Computed values

Crystal	Space group	Functional	Result
CaFeIrP2	I-4m2	r2SCAN	modulus of the Fe atomic spin moment with SO coupling 2.10 μ_B
TlFeTc2O8	P-1	r2SCAN+U	modulus of the Fe atomic spin moment with SO coupling 3.45 μ_B; modulus of the Tc atomic spin moment with SO coupling 0.20 μ_B; total spin magnetization with SOC 3.00 μB per formula unit
TiW	Fd-3m	r2SCAN	modulus of the Ti atomic spin moment with SO coupling 0.68 μ_B; total spin magnetization with SOC 0.87 μB per formula unit
MnGa2PoO8	Cmmm	r2SCAN	modulus of the Mn atomic spin moment with SO coupling 2.48 μ_B
TlPtUSe3	Cmcm	r2SCAN+rVV10	modulus of the U atomic spin moment with SO coupling 1.64 μ_B
Ca3Ni2Zn2Sb4	P-3m1	r2SCAN	modulus of the Ni atomic spin moment with SO coupling 0.37 μ_B; total spin magnetization with SOC 0.97 μB per formula unit
Ba3ZnPu2O9	P-3m1	r2SCAN	modulus of the Pu atomic spin moment with SO coupling 2.57 μ_B
BiCrSe2	R-3m	r2SCAN+rVV10	modulus of the Cr atomic spin moment with SO coupling 2.85 μ_B